First-principles data

1. MgAl10O16 [R3m], neutral Mg-on-Al antisite (site 3 of 6), 27-atom cell, from the pure elements: GGA-PBEsol E_form 2.7 eV
2. Ni3Sn2Sb [#63], (1 1 0)-oriented surface, 5.9 Å thick film: BEEF-vdW near-Fermi-level density of states (DOS, window half-width ≈ 0.2 eV) 0.601 states/eV per atom
3. YSc4AlN6 [#47], Sn_Sc (site 2 of 2), 1 out of 8: r²SCAN calculated largest spacing between adjacent energy levels near the Fermi level 0.894 eV, calculated HOMO-LUMO energy gap ΔEHL 0.000 eV
4. Cu2SnTe3 [#44]: r2SCAN+SOC volume per atom 29 Å³ per atom
5. Ta2Si3C5 [#8]: r²SCAN volume per atom 12 Å³ per atom
6. Be2Ru [#194]: GGA-PBEsol near-Fermi-level density of states (DOS, window half-width ≈ 0.4 eV) 0.621 states/eV per atom
7. Cs2IrClBr5 [#107], neutral Cl_Br (site 2 of 2), supercell of 36 atoms: r²SCAN average outward relaxation of the first-neighbor shell around the defect 0.013 Å, displacement d_max of the most displaced host atom 0.054 Å
8. BaRuIrGe2 [#119]: r²SCAN near-Fermi-level density of states (DOS, window half-width ≈ 0.4 eV) 0.385 states/eV per atom
9. MgNi4Ga3 [#166], (10-10)-oriented surface, 5.9 Å thick film: GGA-PBEsol electron work function 4.2 eV
10. Rb2NbBr4I2 [#139], neutral V_Rb, relative to the pure elements, supercell of 36 atoms: HSE (remark: doubtful: it includes the strain energy of another functional's geometry) E_form 2.5 eV
11. MgZrZn2 [#225], (1 1 0)-oriented surface, 20.7 Å thick film: HSEsol (remark: doubtful: it includes the strain energy of another functional's geometry) surface energy per unit area 1.4 J/m^2
12. NaCd15O16 [Im-3m]: GGA-PBEsol near-Fermi-level density of states (DOS, window half-width ≈ 0.4 eV) 0.439 states/eV per atom